DFT results

lutetium hafnate in C2/m, #12
functional: r2SCAN+D3(BJ)-ATM
directionally averaged hole effective mass (harmonic mean): 1.772 m0

ordered Sc₀.₂₅In₀.₂₅Al₀.₅N in C2/m, #12
functional: AM05
remark: doubtful
directionally averaged hole effective mass (harmonic mean): 0.532 m0

ordered Ge₀.₇₅Si₀.₂₅ in P4̄m2, #115, at p = 4 GPa
functional: LAK
directionally averaged hole effective mass (harmonic mean): 0.152 m0

ordered In₀.₅Ga₀.₅At₃ in C2, #5
functional: BEEF-vdW
remark: doubtful
directionally averaged hole effective mass (harmonic mean): 1.213 m0

In₂BAlSb₂P₂ in P1, #1
functional: DFT-PBEsol
directionally averaged hole effective mass (harmonic mean): 0.114 m0

ordered GaSbTe₂.₅Se₀.₅ in Cm, #8
functional: r2SCAN+D3(BJ)
directionally averaged hole effective mass (harmonic mean): 0.453 m0

Rb3SbTe3 in R3m
functional: DFT-r2SCAN
directionally averaged hole effective mass (harmonic mean): 0.917 m0

ScGaO₃ in R32, #155
functional: TASK
remark: doubtful
directionally averaged hole effective mass (harmonic mean): 2.290 m0

RaBaSe2 in R-3m
functional: r2SCAN+SOC
directionally averaged hole effective mass (harmonic mean): 0.493 m0

CsAuO2 in C2/m
functional: DFT-PBEsol
directionally averaged hole effective mass (harmonic mean): 1.300 m0

Al₂Si₂O₇ in C2/m, #12
functional: AM05
directionally averaged hole effective mass (harmonic mean): 1.960 m0

chromium diphosphide in P6₃/mmc, #194
functional: DFT-r2SCAN
directionally averaged hole effective mass (harmonic mean): 0.659 m0